Simulation summary

substitutional N at the O site in amorphous InGaZnO4, charge +1, as N bonded to an O, with O bonded to Ga at 1.90 Å, Zn at 2.11 Å, In at 2.26 Å, and N bonded to Ga at 2.01 Å, Zn at 2.02 Å, In at 2.16 Å
functional: r2SCAN meta-GGA
remark: a learned potential made the glass
O-N bond length: 1.581 Å
highest harmonic wavenumber of the defect's atoms, with the host held: 725 cm-1
Bader charge of that O: -0.94 e
Bader charge of that N: -0.88 e

N occupying the oxygen site in amorphous 2:1:3 In-Ga-Zn oxide, charge +1, as N bonded to an O, with O bonded to Zn at 1.96 Å, Zn at 2.13 Å, Zn at 2.25 Å, and N bonded to Ga at 1.94 Å, Zn at 1.97 Å
functional: r2SCAN meta-GGA
remark: a learned potential made the glass
O-N bond length: 1.533 Å
highest harmonic wavenumber of the defect's atoms, with the host held: 735 cm-1
Bader charge of that O: -0.90 e
Bader charge of that N: -0.86 e

amorphous indium zinc oxide (1:1 In:Zn) with one O replaced by N, charge +1, as N bonded to an O, with O bonded to In at 2.14 Å, In at 2.60 Å, and N bonded to Zn at 2.02 Å, Zn at 2.08 Å, In at 2.14 Å
functional: r2SCAN meta-GGA
remark: a learned potential made the glass
O-N bond length: 1.564 Å
highest harmonic wavenumber of the defect's atoms, with the host held: 668 cm-1
Bader charge of that O: -0.91 e
Bader charge of that N: -0.89 e

N occupying the oxygen site in amorphous 1:1:4 In-Ga-Zn oxide, charge +1, as N bonded to an O, with O bonded to Zn at 1.91 Å, Zn at 1.94 Å, and N bonded to Zn at 1.98 Å, Zn at 1.99 Å, Zn at 2.05 Å
functional: r2SCAN meta-GGA
remark: a learned potential made the glass
O-N bond length: 1.524 Å
highest harmonic wavenumber of the defect's atoms, with the host held: 779 cm-1
Bader charge of that O: -0.90 e
Bader charge of that N: -0.89 e